{"formula": "the reaction H2* → 2 H* on Ru(0001) precovered with 2.0 tmm per nm²", "case": "1.02 nm² cell, tmm: trimethylenemethane", "xc": "harmonic transition-state theory on optB88-vdW//rev-vdW-DF2", "remark": "the same calculation in rev-vdW-DF2 missed its lab check on clean surfaces' barriers", "log10 of the reverse reaction rate per site in s⁻¹ at unit coverages and 300 °C": 7.2, "log10 of the reactive sticking probability at 300 °C, assuming no blocking by the layer": 0.0}
{"formula": "dissociation of adsorbed CH3 into adsorbed CH2 and H on Ir(111) with 7.8 preadsorbed CH3 per nm²", "case": "1.03 nm² cell", "xc": "harmonic transition-state theory on r²SCAN+rVV10//rev-vdW-DF2", "remark": "the same calculation in rev-vdW-DF2 missed its lab check on clean surfaces' barriers; the layer rearranges into a higher form than its reference, and a lower one may exist; an adsorbed state may be short-lived", "log10 of the reverse reaction rate per site in s⁻¹ at unit coverages and 300 °C": 10.1}
{"formula": "loss of hydrogen to the surface, cyclo[CH(SiH3)CHCHCHCH]* → cyclo[CH(SiH2)CHCHCHCH]* + H*, on Si-terminated C54-TiSi2(111)", "xc": "harmonic transition-state theory on RPBE//rev-vdW-DF2", "log10 of the reverse reaction rate per site in s⁻¹ at unit coverages and 300 °C": 8.9, "log10 of the reactive sticking coefficient at 300 °C": -9.4}
{"formula": "splitting of surface-bound Mo(NH2)(OH) into surface-bound MoO(NH2) and one hydrogen adatom on the (001) face of beta-Mo2N terminated by molybdenum and nitrogen", "xc": "harmonic transition-state theory on r²SCAN+rVV10//rev-vdW-DF2", "remark": "the same calculation in rev-vdW-DF2 missed its lab check on barriers", "log10 of the reverse reaction rate per site in s⁻¹ at unit coverages and 300 °C": -1.1}
{"formula": "elementary step CNH* → NH* + C* on TaSi2(10-12) with Si termination", "xc": "harmonic transition-state theory on r²SCAN+rVV10//rev-vdW-DF2", "remark": "the same calculation in rev-vdW-DF2 missed its lab check on barriers; the surface itself rearranges; the barrier may be far too high, as the path may not begin at the reactant's lowest pose", "log10 of the reverse reaction rate per site in s⁻¹ at unit coverages and 300 °C": -2.2}
{"formula": "the reaction Si3H8* → SiH3SiH2SiH2* + H* on Si-terminated tetragonal MoSi2(112) precovered with 12.1 O per nm²", "case": "1.24 nm² cell", "xc": "harmonic transition-state theory on RPBE//rev-vdW-DF2", "remark": "the surface itself rearranges; the layer has a lower arrangement that the search missed; may include a further rebuilding of the surface; the saddle is mainly another motion than the bond's breaking", "log10 of the reverse reaction rate per site in s⁻¹ at unit coverages and 300 °C": 3.2}
{"formula": "the reaction Co(tmeda)(C2H5)Cl* → Co(tmeda)(C2H4)Cl* + H* on Al/Co-terminated CoAl(110)", "case": "tmeda: tetramethylethylenediamine", "xc": "harmonic transition-state theory on optB88-vdW//rev-vdW-DF2", "remark": "the same calculation in rev-vdW-DF2 missed its lab check on barriers; a pose with a barely broken bond is lower; the program warned about an electronic state", "log10 of the reverse reaction rate per site in s⁻¹ at unit coverages and 300 °C": 0.5}
{"formula": "surface reaction SiClI3_ads → SiI3_ads + Cl_ads on CoSi(100), Co/Si termination", "xc": "harmonic transition-state theory on rev-vdW-DF2", "remark": "this method missed its lab check on barriers", "log10 of the reverse reaction rate per site in s⁻¹ at unit coverages and 300 °C": 1.3, "log10 of the reactive sticking coefficient at 300 °C": 0.0}
{"formula": "the reaction PO* → O* + P* on Ni-terminated δ-Ni2Si(100) (axes b < a < c)", "xc": "harmonic transition-state theory on optB88-vdW//rev-vdW-DF2", "remark": "the same calculation in rev-vdW-DF2 missed its lab check on barriers; the surface itself rearranges", "log10 of the reverse reaction rate per site in s⁻¹ at unit coverages and 300 °C": 6.5}
{"formula": "*AlH2I → *AlH2 + *I over Mo(110)", "xc": "harmonic transition-state theory on rev-vdW-DF2", "remark": "this method missed its lab check on barriers", "log10 of the reverse reaction rate per site in s⁻¹ at unit coverages and 300 °C": 9.9, "log10 of the reactive sticking coefficient at 300 °C": 0.0}
{"formula": "reaction CuCl* → Cu* + Cl* on Al-terminated θ-CuAl2(001) precovered with 2.7 Al per nm²", "case": "1.46 nm² cell", "xc": "harmonic transition-state theory on RPBE//rev-vdW-DF2", "remark": "the saddle has no imaginary mode on a rigid slab", "log10 of the reverse reaction rate per site in s⁻¹ at unit coverages and 300 °C": 8.3, "log10 of the reactive sticking coefficient at 300 °C": 0.0}
{"formula": "AlH(CH3)2Cl + Ti(CH3)Cl2 → Al(CH3)2Cl + TiH(CH3)Cl2 reaction with all species adsorbed on Al-terminated Al3Ti(110)", "xc": "harmonic transition-state theory on r²SCAN+rVV10//rev-vdW-DF2", "remark": "the same calculation in rev-vdW-DF2 missed its lab check on barriers; an adsorbate has partly split; the program warned about an electronic state; only an estimate, as no saddle converged", "log10 of the reverse reaction rate per site in s⁻¹ at unit coverages and 300 °C": 3.2}